Task: estimate the vdW-DF2 result for VNO<sub>2</sub>F<sub>6</sub> [Cmmm] (at p = 4 GPa) (remark: without LO-TO splitting).
Answer: highest-frequency Γ mode without LO–TO splitting 2198 1/cm

Task: estimate the SevenNet-0 (machine-learned potential) result for AgBaNaGeSe<sub>4</sub> [I-4].
Answer: Hill shear modulus 8.85 GPa, polycrystalline Young's modulus (Hill) 24.08 GPa, second-order elastic constant C<sub>11</sub> 48.22 GPa, second-order elastic constant C<sub>12</sub> 27.00 GPa, second-order elastic constant C<sub>13</sub> 20.20 GPa and second-order elastic constant C<sub>33</sub> 34.50 GPa

Q: What does HSE06 give for Al<sub>2</sub>CuTi [I-4m2]?
A: The formation energy is -0.20 eV per atom.

Task: estimate the r2SCAN+D4 result for Cu3PS4 [Pmn21] (-1.6% biaxial strain in the (001) plane).
Answer: calculated band gap E<sub>g</sub> 1.39 eV